Calculated properties

Formula, Case, Method, Remark, Result
palladium at the coincidence-lattice interface of iridium (111) with the titanium-terminated (111) face of TiN, "one solute per 1.02 nm² of interface, lattice-matched at 16:13 surface cells with a 13.9° twist, mismatch strain of 0.8% and 0.8% taken up by TiN", DFT (PBEsol), "the same calculation in r2SCAN missed its lab check; an idealized interface, with no sites tried inside the TiN; the conductor would break within itself first", "Rice-Wang change in work of separation per solute atom, solute on the TiN fracture surface (negative if embrittling) -0.62 eV"
Mo (bcc) sigma-5 (210)[001] symmetric tilt boundary containing Sc, areal solute density 1/0.89 nm⁻², DFT (r2SCAN), only its sign was checked against measurements, "Rice-Wang change in work of separation per solute atom, solute at its most stable site on either fracture surface (negative if embrittling) -1.10 eV; W_sep(segregated) − W_sep(clean), solute at the lowest-energy site on either fracture surface -0.20 J m⁻²"
Ga at the coincidence interface of Mo(110) with β-Si3N4(0001), "one solute atom per 1.05 nm², matched at 15:2 surface cells, rotated by 19.5°, Si3N4 strained by 3.6% and 1.5%", RPBE, "the same calculation in r2SCAN missed its lab check; an idealized interface, with no sites tried inside the Si3N4; the fracture surfaces are metastable; the parted face has a broken bond, near which the guest sits; includes a transfer of charge that parted faces wouldn't have", "Rice-Wang change in work of separation per solute atom, solute on the Si₃N₄ fracture surface (negative if embrittling) -1.10 eV"
As substituting for Si at the coincidence interface of tetragonal MoSi2(110) with N-terminated WC-type TaN(0001), "one solute atom per 0.71 nm², matched at 4:9 surface cells, rotated by 0.1°, TaN strained by 2.8% and 2.5%", DFT (r2SCAN), "this method missed its lab check; an idealized interface, with no sites tried inside the TaN; the host has moments that may be an artifact; the fracture surfaces are metastable", "Rice-Wang change in work of separation per solute atom, solute on the MoSi₂ fracture surface (negative if embrittling) -1.36 eV; segregation-induced change in W_sep per unit area (solute staying on the MoSi₂ fracture surface) -0.31 J m⁻²"
W substituting for Ni at the Σ9 (221)[1-10] symmetric tilt grain boundary in CsCl-type NiAl, one solute atom per 0.74 nm², DFT (PBEsol), not checked against measurements; the cut leaves faces that lie above the crystal's plain ones, "change in Griffith work of interfacial separation per solute atom (Rice-Wang, negative if embrittling), solute kept at the site where cleavage finds it 0.82 eV"
Cu-substituted Si site at the coincidence heterointerface of Si-terminated CoSi₂(111) with body-centered cubic Ta(110), "A = 1.22 nm² per solute, coincidence lattice of 5:8 surface meshes, azimuthal rotation 24.7°, Ta strained by 0.5% and -1.5%", DFT (PBEsol), "the same calculation in r2SCAN missed its lab check; an idealized interface, with no sites tried inside the Ta; the conductor would break within itself first", "Rice-Wang change in work of separation per solute atom, solute on the CoSi₂ fracture surface (negative if embrittling) 0.41 eV"
Mn substituting for Ti at the (131) twin boundary in C54 TiSi2, "one solute atom per 0.73 nm², with a the shortest axis and c the longest", DFT (r2SCAN), not checked against measurements, "Rice-Wang change in work of separation per solute atom, solute at its most stable site on either fracture surface (negative if embrittling) -0.71 eV; W_sep(segregated) − W_sep(clean), solute at the lowest-energy site on either fracture surface -0.16 J m⁻²; free-surface segregation energy ΔE_seg^FS in TiSi₂, relative to the solute on a substitutional bulk site, for the most stable site on either fracture surface (negative = segregation favored) -1.01 eV"
zirconium impurity at the CSL Σ3 (112)[1-10] symmetric tilt boundary in face-centred cubic rhodium, areal solute density 1/0.71 nm⁻², DFT (r2SCAN), only its sign was checked against measurements, "change in Griffith work of interfacial separation per solute atom (Rice-Wang, negative if embrittling), solute kept at the site where cleavage finds it -0.03 eV; solute-induced change in work of separation, without solute migration to a more stable surface site -0.01 J m⁻²"
Mo at the Σ27 (115)[1-10] symmetric tilt grain boundary in fcc Cu, one solute atom per 1.00 nm², DFT (r2SCAN), only its sign was checked against measurements, "Rice-Wang change in work of separation per solute atom, solute at its most stable site on either fracture surface (negative if embrittling) 0.28 eV; W_sep(segregated) − W_sep(clean), solute at the lowest-energy site on either fracture surface 0.05 J m⁻²"
S impurity at the Sigma 11 (113) symmetric tilt boundary about [1-10] in fcc Au, areal solute density 1/0.71 nm⁻², DFT (PBEsol), only its sign in r2SCAN was checked against measurements, "change in Griffith work of interfacial separation per solute atom (Rice-Wang, negative if embrittling), solute kept at the site where cleavage finds it -1.47 eV"
"Hf at the [1-210](10-12) STGB in hcp Ru (tilt axis [1-210], boundary plane (10-12))", areal solute density 1/0.69 nm⁻², DFT (r2SCAN), only its sign was checked against measurements, "Rice-Wang change in work of separation per solute atom, solute at its most stable site on either fracture surface (negative if embrittling) -0.24 eV; W_sep(segregated) − W_sep(clean), solute at the lowest-energy site on either fracture surface -0.06 J m⁻²"
W at the coincidence interface of Rh(111) with two sheets of graphene, "one solute atom per 0.81 nm², matched at 13:16 surface cells, rotated by 13.9°, graphene strained by -1.6% and -1.6%", rev-vdW-DF2, "the same calculation in r2SCAN missed its lab check; an idealized interface, with no sites tried inside the graphene", "free-surface minus interface segregation energy per solute atom (Rice-Wang, negative = embrittling), with the solute on the Rh fracture surface 0.02 eV"
"Ir(111)/Ru(0001) (coherent interface, interfacial solute: Ti)", "A = 0.77 nm² per solute, coincidence lattice of 1:1 surface meshes, azimuthal rotation 0°, Ru strained by 0.5% and 0.5%", DFT (r2SCAN), "this method missed its lab check; an idealized interface, with no sites tried inside the Ru; the conductor would break within itself first", "free-surface minus interface segregation energy per solute atom (Rice-Wang, negative = embrittling), with the solute on the Ir fracture surface -0.63 eV; change in work of separation per area for cleavage that leaves the solute on iridium -0.13 J m⁻²"
Ge at the coincidence-site-lattice interface Ru(0001)/bcc Ta(110), "A = 0.76 nm² per solute, coincidence lattice of 6:5 surface meshes, azimuthal rotation 19.5°, Ta strained by 0.2% and -1.8%", DFT (r2SCAN), "this method missed its lab check; an idealized interface, with no sites tried inside the Ta; the conductor would break within itself first", "free-surface minus interface segregation energy per solute atom (Rice-Wang, negative = embrittling), with the solute on the Ta fracture surface -0.60 eV; change in work of separation per area for cleavage that leaves the solute on tantalum -0.13 J m⁻²"
"Ga at the Cu/TaN coincidence phase boundary, (111) plane of Cu against the Ta-terminated (0001) plane of WC-type TaN", "one solute per 0.66 nm² of interface, lattice-matched at 4:3 surface cells with a 30° twist, mismatch strain of -0.6% and -0.6% taken up by TaN", DFT (r2SCAN), "this method missed its lab check; an idealized interface, with no sites tried inside the TaN; the host has moments that may be an artifact; the conductor would break within itself first", "free-surface minus interface segregation energy per solute atom (Rice-Wang, negative = embrittling), with the solute on the Cu fracture surface -0.24 eV; change in work of separation per area for cleavage that leaves the solute on copper -0.06 J m⁻²"